DFT results

tetragonal BaAg₂Se₂ (space group I4/mmm), (001) plane strained biaxially by -2% | HSE06@PBE | calculated band-gap energy 1.63 eV
tetragonal perovskite BaTiO₃ | HSEsol | calculated band-gap energy 3.18 eV [expt.: band gap = 3.2 eV (undoped)]
monoclinic Na₄SnO₃ (space group Cc) | LDA | calculated band-gap energy 1.84 eV
tetragonal K₂PdBr₄ (space group P4/mmm), at the lattice parameters of K₂PdCl₄ | TPSS | calculated band-gap energy 1.17 eV
tetragonal Ba₂Bi (space group I4/mmm), (001) plane strained biaxially by +2% | SCAN | calculated band-gap energy 0.00 eV
monoclinic SiGe₅N₈ (space group Pm), ε = +1.5% along [001], all other strain components zero | HSE06@PBE | calculated band-gap energy 3.81 eV
Sn₃S₄Se₂, 2D sheet, biaxial strain ε∥ = +0.5% | PBEsol | calculated band-gap energy 1.02 eV
Ru4SiGe3 (space group R3) | HSE06 | calculated band-gap energy 0.61 eV
monoclinic InAl₃P₂As₂ (space group Pm) | PBE+D3(BJ) | calculated band-gap energy 1.05 eV
trigonal Hf₃TiAl₂C₂ (space group P3m1) | vdW-DF-C09 | calculated band-gap energy 0.00 eV
hexagonal Ti₂SiGe (space group P6̄m2), (0001) plane strained biaxially by -2.4% | LDA | calculated band-gap energy 0.00 eV
cubic Cs₂TlBiBr₆ (space group Fm3̄m), (001) plane strained biaxially by +1.5% | revPBE+D3(BJ) | calculated band-gap energy 1.90 eV